Task: estimate the transition-state theory on rev-vdW-DF2//r²SCAN+rVV10 result for the reaction Ru(EtCp)2 → C14H17Ru* + H* (by C-H scission; Ru(EtCp)2 = bis(ethylcyclopentadienyl)ruthenium) at a full inhibitor layer of benzaldehyde (bound by benzaldehyde → C7H5O* + ½ H2; 2.5 per nm²) on clean Ru(0001) surface (supercell area 1.57 nm², p_gas = 10 Pa) (remark: not checked against measurements; assumes that the H is carried off; the inhibitors move aside, over an unknown barrier; with estimated vibrations).
Answer: log10 of the net rate per site in s⁻¹, ignoring competing reactions (150 °C) -13.6, log10 of the net rate per site in s⁻¹, ignoring competing reactions (250 °C) -11.3 and log10 of the net rate per site in s⁻¹, ignoring competing reactions (350 °C) -9.7

Q: What does transition-state theory on optB88-vdW//r²SCAN+rVV10 give for the reaction Hf(NMe2)4 → C8H23HfN4* + H* (by C-H scission; Hf(NMe2)4 = tetrakis(dimethylamido)hafnium) at a full inhibitor layer of (diethylamino)trimethylsilane (bound by SiMe3(NEt2) → SiC7H18N* + ½ H2; 2.0 per nm²), less one molecule per cell, on bare W(110) (1.48 nm² cell, gas at 10 Pa) (remark: not checked against measurements; an unconfirmed saddle; with estimated vibrations)?
A: The log10 of the net rate per site in s⁻¹, ignoring competing reactions (150 °C) is 4.1, the log10 of the net rate per site in s⁻¹, ignoring competing reactions (250 °C) is 4.1 and the log10 of the net rate per site in s⁻¹, ignoring competing reactions (350 °C) is 4.0.

Task: estimate the transition-state theory on HSE06-D3(BJ)//r²SCAN+rVV10 result for the reaction [I]* + HfCl4 → Cl* + [I]HfCl3 at a full inhibitor layer of iodoethane (bound by EtI → C2H5* + I*; 1.7 per nm²) on amorphous HfO2 with 6.7×10¹⁴ OH/cm² (supercell area 1.19 nm², p_gas = 10 Pa) (remark: not checked against measurements; no saddle was found; one patch of a glass that a learned potential made; the adsorbed product is only the whole precursor, with a bridging ligand; the products lie above the transition state; with estimated vibrations).
Answer: log10 of the net rate per site in s⁻¹, ignoring competing reactions (150 °C) -20.5, log10 of the net rate per site in s⁻¹, ignoring competing reactions (250 °C) -12.9 and log10 of the net rate per site in s⁻¹, ignoring competing reactions (350 °C) -7.9

Task: estimate the transition-state theory on r²SCAN+rVV10 result for the reaction O-[C3H9Si]* + AlCl3 → O-AlCl2* + [C3H9Si]Cl at a full inhibitor layer of (dimethylamino)trimethylsilane (bound by SiMe3(NMe2) + H* → SiC3H9* + C2H7N; 2.8 per nm²), less one molecule per cell, on amorphous SiO2 with 4.1×10¹⁴ OH/cm² (supercell area 1.45 nm², p_gas = 10 Pa) (remark: not checked against measurements; one patch of a glass that a learned potential made; the slab has a lower form; with estimated vibrations).
Answer: log10 of the net rate per site in s⁻¹, ignoring competing reactions (150 °C) -5.9, log10 of the net rate per site in s⁻¹, ignoring competing reactions (250 °C) -2.4 and log10 of the net rate per site in s⁻¹, ignoring competing reactions (350 °C) -1.4

Task: estimate the transition-state theory on HSE06-D3(BJ)//r²SCAN+rVV10 result for the reaction SiH3Me → SiH2Me* + H* (SiH3Me = methylsilane) on Cl-terminated Si0.5Ge0.5(100)-(2×1) (one Cl per dimer atom) (supercell area 1.22 nm², p_gas = 10 Pa) (remark: r2SCAN+rVV10 missed its lab check on sticking probabilities; one random arrangement of the alloy; the product can fall back, so it assumes a further step that takes 1 s; with estimated vibrations).
Answer: log10 of the net rate per site in s⁻¹, ignoring competing reactions (150 °C) -18.2, log10 of the net rate per site in s⁻¹, ignoring competing reactions (250 °C) -15.4, log10 of the net rate per site in s⁻¹, ignoring competing reactions (350 °C) -14.9 and log10 of the net rate per site in s⁻¹, ignoring competing reactions (450 °C) -14.5

Q: What does transition-state theory on HSE06-D3(BJ)//r²SCAN+rVV10 give for the reaction Ru(EtCp)(NC4H4) → RuC11H13N(H)* (in which the surface's O-H bond parts, with what it took from the surface in brackets; Ru(EtCp)(NC4H4) = (ethylcyclopentadienyl)(pyrrolyl)ruthenium) on amorphous TiO2 with 4.1×10¹⁴ OH/cm² (supercell area 1.46 nm², p_gas = 10 Pa) (remark: r2SCAN+rVV10 missed its lab check on sticking probabilities; no saddle was found; one patch of a glass that a learned potential made; the product can fall back, so it assumes a further step that takes 1 s)?
A: The log10 of the net rate per site in s⁻¹, ignoring competing reactions (150 °C) is 1.1, the log10 of the net rate per site in s⁻¹, ignoring competing reactions (250 °C) is 0.9, the log10 of the net rate per site in s⁻¹, ignoring competing reactions (350 °C) is 0.2 and the log10 of the net rate per site in s⁻¹, ignoring competing reactions (450 °C) is -1.7.

Q: What does transition-state theory on optB88-vdW//r²SCAN+rVV10 give for the reaction [CHO2]* + Ru(tmm)(CO)3 → [CHO2]Ru(tmm)(CO)2* + CO (Ru(tmm)(CO)3 = tricarbonyl(trimethylenemethane)ruthenium) at a full inhibitor layer of HCOOH (bound by HCOOH → CHO2* + ½ H2; 5.6 per nm²), less one molecule per cell, on bare TiN(100) (1.78 nm² cell, gas at 10 Pa) (remark: not checked against measurements; with estimated vibrations)?
A: The log10 of the net rate per site in s⁻¹, ignoring competing reactions (150 °C) is -12.1, the log10 of the net rate per site in s⁻¹, ignoring competing reactions (250 °C) is -10.1 and the log10 of the net rate per site in s⁻¹, ignoring competing reactions (350 °C) is -8.8.

Task: estimate the transition-state theory on optB88-vdW//r²SCAN+rVV10 result for the reaction [C5HF6O2]* + MoCl5 → Cl* + [C5HF6O2]MoCl4* at a full inhibitor layer of hexafluoroacetylacetone (enol) (bound by Hhfac + OH* → C5HO2F6* + H2O; 2.7 per nm²) on amorphous Al2O3 with 7.2×10¹⁴ OH/cm² (supercell area 1.11 nm², p_gas = 10 Pa) (remark: not checked against measurements; from a constrained structure, not a true saddle; one patch of a glass that a learned potential made; the final products' energy is unknown; the slab has a lower form; with estimated vibrations).
Answer: log10 of the net rate per site in s⁻¹, ignoring competing reactions (250 °C) -31.3, log10 of the net rate per site in s⁻¹, ignoring competing reactions (400 °C) -24.9 and log10 of the net rate per site in s⁻¹, ignoring competing reactions (550 °C) -20.8